First-principles data

At the r2SCAN meta-GGA level, the (111) surface of Ra2Ge in Fm-3m shows a surface formation energy of 0.31 J/m2.
At the r2SCAN meta-GGA level, Cu4Ni3 in #139 shows a root-mean-square band velocity at EF of 5.17 10⁵ m/s, an a-axis plasma energy ħω_p of 6.24 eV, a plasma energy along the b direction of 6.24 eV and a ħω_p,c of 5.76 eV.
According to HSE06, on the structure from r²SCAN+U, dimolybdenum trioxide (Mo2O3) in #167 has an ion-clamped dielectric constant of 6.88.
At the HSE06 without spin-orbit coupling, at 300 K level, InSbTe3 in R3m (carriers: holes) shows a non-SOC HSE06 hole DOS mass of 1.27 mₑ.